Computed values

Crystal & Method & Remark & Result \\
\hline
junction between GaSb$_{0.1875}$As$_{0.8125}$ and Al$_{0.25}$Ga$_{0.75}$As$_{0.8125}$Sb$_{0.1875}$, pseudomorphic on GaAs(001) & HSE06+SOC & - & E$_{c}$(Al0.25Ga0.75As0.8125Sb0.1875) - E$_{c}$(GaSb0.1875As0.8125) 0.233 eV; E$_{v}$(GaSb0.1875As0.8125) - E$_{v}$(Al0.25Ga0.75As0.8125Sb0.1875) 0.146 eV; theoretical band gap E$_{g}$ of GaSb0.1875As0.8125 0.989 eV; theoretical band gap E$_{g}$ of Al$_{0.25}$Ga$_{0.75}$As$_{0.8125}$Sb$_{0.1875}$ 1.37 eV \\
junction between Hg$_{0.4375}$Cd$_{0.5625}$Se$_{0.375}$Te$_{0.625}$ and InSb$_{0.875}$P$_{0.125}$, pseudomorphic on Cd$_{0.4375}$Mg$_{0.5625}$Te(110) & HSE06+SOC & a layer has next to no gap; this method failed a lab check: barrier for electrons & E$_{c}$(InSb0.875P0.125) - E$_{c}$(Hg0.4375Cd0.5625Se0.375Te0.625) 0.174 eV \\
junction between Zn$_{0.5}$Cd$_{0.5}$S$_{0.5625}$Te$_{0.4375}$ and CdSe$_{0.5625}$S$_{0.4375}$, pseudomorphic on MgSe(110) & HSE06+SOC & - & E$_{c}$(CdSe0.5625S0.4375) - E$_{c}$(Zn0.5Cd0.5S0.5625Te0.4375) -0.423 eV; E$_{v}$(Zn0.5Cd0.5S0.5625Te0.4375) - E$_{v}$(CdSe0.5625S0.4375) 0.429 eV; theoretical band gap E$_{g}$ of Zn$_{0.5}$Cd$_{0.5}$S$_{0.5625}$Te$_{0.4375}$ 1.62 eV; theoretical band gap E$_{g}$ of CdSe0.5625S0.4375 1.63 eV \\
junction between β-Ga$_{0.5}$Al$_{1.5}$O$_{3}$ and β-Al$_{0.75}$In$_{0.5}$Ga$_{0.75}$O$_{3}$, pseudomorphic on β-Al$_{0.5}$Ga$_{1.5}$O$_{3}$(010) & a dielectric-dependent hybrid+SOC & - & E$_{c}$(β-Al0.75In0.5Ga0.75O3) - E$_{c}$(β-Ga0.5Al1.5O3) -1.63 eV; theoretical band gap E$_{g}$ of β-Ga0.5Al1.5O3 6.78 eV; theoretical band gap E$_{g}$ of β-Al$_{0.75}$In$_{0.5}$Ga$_{0.75}$O$_{3}$ 4.94 eV \\